First-principles data

- Ca4Sb2S (I-42d): r2SCAN and r2SCAN+rVV10 (remark: signs depend on the cell's orientation) ionic contribution to the electro-optic coefficient r63 -2.80 pm/V, ionic contribution to the electro-optic coefficient r41 -0.62 pm/V
- As4BeGe2Zn (No. 121), T = 600 K: DFT (r2SCAN) frequency at 50% cumulative lattice thermal conductivity 53 cm-1, frequency at 90% cumulative lattice thermal conductivity 112 cm-1
- O4ScW (No. 65): r2SCAN+U and HSE06 high-frequency dielectric constant ε∞ 4.83, ε_ion 31.9, refractive index (RI) 2.20, birefringence 0.246, normal-incidence reflectance below the band gap 0.140, high-frequency polarizability α∞ 9.40 Å³ per formula unit
- B9CsH14 (No. 2), conduction-band electrons: HSE06 with spin–orbit coupling 300 K Seebeck coefficient when doped to 1e+18 carriers per cubic centimeter -666 μV K⁻¹, 300 K Seebeck coefficient when doped to 1e+19 carriers per cubic centimeter -468 μV K⁻¹, 300 K Seebeck coefficient when doped to 1e+20 carriers per cubic centimeter -271 μV K⁻¹, 300 K Seebeck coefficient when doped to 1e+21 carriers per cubic centimeter -93 μV K⁻¹
- ordered BeTe0.5Se0.5 (No. 115): DFT (r2SCAN) 1D u_rms(Be) at 298 K 0.096 Å, 1D u_rms(Te) at 298 K 0.078 Å, 1D u_rms(Se) at 298 K 0.079 Å
- NiAs-type STi: DFT (r2SCAN) a-axis resistivity at room temperature 54 uOhm cm, resistivity parallel to c at room temperature 46 uOhm cm
- AlB12C2 (No. 8): r2SCAN and HSE06 maximum thickness-shear electromechanical coupling coefficient k² 3.3 %, largest thin-film piezoelectric coefficient e31,f 1.22 C/m2, maximum piezoelectric energy-harvesting figure of merit (FOM) 10.9 GPa
- Mn4RhS8 (No. 12), T = 300 K: DFT (r2SCAN) phonon frequency at 50% of cumulative κ_lat (grain size 100 nm) 70 cm-1, phonon frequency at 90% of cumulative κ_lat (grain size 100 nm) 143 cm-1